{"compound": "W2TiVO8", "space_group": "Immm", "system": "-1.2% biaxial strain in the (001) plane", "method": "LDA+U", "remark": "not the ground state", "net magnetic moment [μB per atom]": 0.20}
{"compound": "Ti₄VCN₄", "space_group": "Immm", "system": "-0.8% biaxial strain in the (001) plane", "method": "GFN1-xTB (tight binding)", "energy relative to the unstrained cell [meV/atom]": 1.482, "mean in-plane stress, positive in tension [GPa]": -3.589}
{"compound": "InBN₂", "space_group": "Cmm2", "method": "rev-vdW-DF2", "formation energy [eV per atom]": 0.03}
{"compound": "YSc₂InN₄", "space_group": "I4̄m2", "method": "PET-OMAD-S (machine-learned potential)", "lowest optical phonon at the zone centre (negative if imaginary) [cm⁻¹]": 131.0}
{"compound": "titanium monoarsenide", "space_group": "P6₃/mmc", "method": "PBEsol", "remark": "doubtful: it includes the strain energy of another functional's geometry", "formation energy [eV per atom]": -0.97}
{"compound": "GaAlN₂", "space_group": "Cm", "system": "Cm order with 44% unlike pairs", "method": "PBEsol", "volume [Å³ per atom]": 10.9}
{"compound": "HfTiW₂Mo₂", "space_group": "Imm2", "system": "+2% biaxial strain in the (001) plane, other dimensions held", "method": "TPSS", "calculated band gap [eV]": 0.00}
{"compound": "Fe₃CoPtNi", "space_group": "P3m1", "system": "-0.75% biaxial strain in the (0001) plane", "method": "PBEsol", "density of states within about 0.2 eV of the Fermi level [states/eV per atom]": 1.000, "spin polarisation near the Fermi level [%]": -10.31, "largest spin moment on one atom [μB]": 2.538}
{"compound": "ZrHf₂SiO₈", "space_group": "P2", "method": "MS2", "remark": "doubtful", "hole mass (harmonic mean over directions) [m_e]": 2.542}
{"compound": "nickeline (nickel monoarsenide)", "space_group": "P6₃/mmc", "system": "started as P63/mmc", "method": "PBE+SOC", "remark": "doubtful", "mean Fermi velocity [10⁵ m/s]": 5.175}
{"compound": "brookite titanium(IV) oxide", "space_group": "Pbca", "system": "+1.6% biaxial strain in the (010) plane, other dimensions held", "method": "PET-MAD-S 1.6 (machine-learned potential)", "energy relative to the unstrained cell [meV/atom]": 6.767, "mean in-plane stress, positive in tension [GPa]": 6.103}
{"compound": "molybdenum(IV) sulfide", "system": "nanosheet", "method": "PBEsol", "lattice constant a [Å]": 3.140, "mean distance to the nearest neighbour [Å]": 2.391, "height between the outermost atoms [Å]": 3.119}